Calculated properties

LiO2 (space group R-3m); r²SCAN+rVV10 (remark: the magnetic order is undecided); largest atomic moment: 0.32 μB; magnetisation: 0.00 T; size of the spin polarisation at Fermi level: 0.0 %; lead of parallel spins over the best other order: -3 meV per magnetic atom
chromic fluoride (CrF3) (space group R-3c); r²SCAN; largest atomic moment: 2.37 μB; magnetisation: 0.00 T; lead of parallel spins over the best other order: -13 meV per magnetic atom; vs measured: ordered moment 3 μB (for Cr, 4.2 K)
ZrTi2B2C (space group Cmmm); r²SCAN; density: 5.29 g/cm³; energy above competing phases: 34 meV/atom; cohesive energy: 6.76 eV/atom; states at Fermi level: 0.40 per eV per atom
LiFe2Pd6Ge4 (space group P6/mmm); r²SCAN; formation energy: -0.15 eV/atom
MoBr2Cl (space group C2/c); r²SCAN+U+rVV10; volume: 25.5 Å³/atom
RbKMnBr5 (space group Pmmm); r²SCAN+U; density: 3.39 g/cm³; energy above competing phases: 51 meV/atom
Lu3PdAl5 (space group P-62m); r²SCAN; volume: 19.4 Å³/atom
As4TeSe5 (space group P-1); r²SCAN+rVV10; net magnetic moment: 0.00 μB/atom
Tl2SiTe3 (space group P-1); r²SCAN; density: 6.46 g/cm³; energy above competing phases: 7 meV/atom; cohesive energy: 2.88 eV/atom
Rb2CoI4 (space group P21/m); r²SCAN+U+rVV10; net magnetic moment: 0.00 μB/atom
caesium iodate (CsIO3) (space group R3m); r²SCAN; density: 4.96 g/cm³; energy above competing phases: -84 meV/atom; cohesive energy: 3.11 eV/atom; vs measured: CsIO3 (phase not stated): density 4.85 g/cm³ (298 K)
Mn4FeCr3F20 (space group P-1); HSE; largest atomic moment: 4.19 μB; magnetisation: 0.76 T; lead of parallel spins over the best other order: -19 meV per magnetic atom
Na3Sr3FeAs4 (space group P63mc); r²SCAN; volume: 27.1 Å³/atom
SOCl3 (space group P1); r²SCAN; volume: 28.6 Å³/atom
CaLaV2O6 (space group R32); r²SCAN (remark: the magnetic order is undecided); largest atomic moment: 1.07 μB; magnetisation: 0.00 T; size of the spin polarisation at Fermi level: 0.0 %; lead of parallel spins over the best other order: -3 meV per magnetic atom
K3CoMnS3 (space group Pm); r²SCAN; density: 2.64 g/cm³; energy above competing phases: 214 meV/atom; cohesive energy: 3.38 eV/atom; states at Fermi level: 0.22 per eV per atom
Li2SrEuP2 (space group P-3m1); r²SCAN; density: 4.06 g/cm³; energy above competing phases: 7 meV/atom; cohesive energy: 3.47 eV/atom; states at Fermi level: 0.07 per eV per atom
ThMnCoSn2 (space group I4/mmm); r²SCAN; volume: 21.2 Å³/atom
AgBa2F6 (space group I4/mmm); r²SCAN (remark: the magnetic order is undecided); net magnetic moment: 0.11 μB/atom
2H-zinc monosulfide; an optimally tuned hybrid (PBE-based, with a spin-orbit correction); computed excess of the least direct gap over the band gap, by the optimally tuned hybrid: 0.00 eV
GdMg3Ir5B (space group P2/m); r²SCAN; computed band gap: 0.00 eV
Ba3(PO4)2 (space group R-3m); r²SCAN; computed least direct gap: 5.97 eV
molybdic anhydride (MoO3) (space group P-1); r²SCAN+rVV10; density: 4.51 g/cm³; energy above competing phases: 40 meV/atom; cohesive energy: 5.69 eV/atom; vs measured: MoO3 (molybdite, orthorhombic, Pnma): density 4.692 g/cm³ (294 K); MoO3 (rhombic, Pnma): cohesive energy 5.5367 eV per atom (0 K)
Ni5Zr3Te6 (space group P31m); r²SCAN+rVV10; formation energy: -0.67 eV/atom
K2CaSnO4 (space group P2/m); r²SCAN; volume: 14.9 Å³/atom
Cs2AgBiI6 (space group Fm-3m); GGA-PBE; formation energy: -0.87 eV/atom
LaSbAs (space group P4/nmm); r²SCAN+rVV10; volume: 27.4 Å³/atom
Sc6Mg2H11 (space group P3m1); r²SCAN; formation energy: -0.63 eV/atom
CsV2HS2 (space group P4/mmm); r²SCAN+rVV10; volume: 18.9 Å³/atom
dimagnesium nickel tetrahydride (Mg2NiH4) (space group Imm2); r²SCAN; density: 2.85 g/cm³; energy above competing phases: 39 meV/atom; cohesive energy: 2.75 eV/atom; vs measured: Mg2NiH4 (C2/c): density 2.685 g/cm³
NaLiFeO3 (space group Fdd2); r²SCAN+U; largest atomic moment: 3.28 μB; magnetisation: 0.00 T; lead of parallel spins over the best other order: -19 meV per magnetic atom
Lu2OSe2 (space group P21/c); r²SCAN+rVV10; computed band gap: 2.67 eV